Computed values

| formula | system | functional | remark | Ru 3d5/2 binding energy (referenced to the Fermi level, calibrated to one measured line) [eV] | ΔEB(Ru 3d5/2) relative to the substrate line [eV] |
|---|---|---|---|---|---|
| Ru(0001), with a full layer of H in fcc hollows | surface Ru atom (bonded to 3 H and 9 Ru, and to Si of the adsorbate; 0.2 Å above the adsorbate-free surface's top heavy atom) beside intact adsorbed SiCl2, coverage 0.99 per nm² | PBEsol ΔSCF on r²SCAN+rVV10 geometries | its lab check passed, but had no case like this; a bond of the surface opens | 279.97 | -0.02 |